Calculated properties

Crystal & Case & Method & Remark & Initial-state contribution to the defect-induced Si 2p binding-energy shift ΔE$_{B}$ of an individual atom 1.6 Å from the defect center (algebraically lower of 2 distinct shifts at that distance) [eV] & Defect-induced Si 2p core-level binding energy shift (initial-state approximation, single atom at 1.6 Å from the defect centre, higher-valued of 2 groups there) [eV] & Defect-induced initial-state ΔE$_{B}$(O 1s) for one atom at a distance of 2.6 Å from the defect center [eV] & Defect-induced O 1s XPS binding energy shift in the initial-state approximation, averaged over 2 atoms located 2.7 Å from the center of the defect [eV] & Defect-induced initial-state ΔE$_{B}$(Si 2p) for one atom at a distance of 3.2 Å from the defect center [eV] & Defect-induced initial-state ΔE$_{B}$(O 1s) for one atom at a distance of 3.3 Å from the defect center [eV] \\
\hline
SiO2 on Si(001) under 1.5% biaxial compression & interstitial O (charge 0; 0.1 Å into the Si from the interface; nearest its centre are O at 0.0 Å, Si at 1.6 Å and Si at 1.6 Å) in a stack & PBEsol on HSE06 geometries & atoms' shifts narrowly missed their lab check; one small model of the interface & 0.35 & 0.62 & -0.01 & 0.11 & -0.22 & 0.00 \\